- Si_Hf point defect close to the interface of amorphous HfO2 on amorphous InGaZn4O7, 2.5 Å into the amorphous HfO2 from interface 1, at a site bonded to 7 O, Fermi level at the VBM of amorphous InGaZn4O7, against Si and hcp Hf: HISS (remark: one site in one model; includes a wider rearrangement of the stack; not converged with the cell's size; a hybrid's energy for a metal is a doubtful reference; not checked against measurements) formation energy of the defect with charge q = +2 -1.43 eV, formation energy of the defect with charge q = +1 0.96 eV, formation energy of the defect with charge q = 0 2.81 eV
- ferroelectric Pca2_1 Hf0.5Zr0.5O2(001) film sandwiched between Al(110) electrodes under short-circuit conditions, 8-cation-layer film, cation-ordered, fcc Al electrodes strained to the film's lattice, monodomain, sharp interfaces, polarization referenced to the cubic fluorite phase: TASK on r²SCAN+rVV10 geometries (remark: the same calculation in r2SCAN+rVV10 missed its lab check; the electrode is strained by up to 6.9%; an electrode reconstructed; includes any change in the interface's bonding) Φn(P away from electrode) − Φn(P toward electrode) -0.44 eV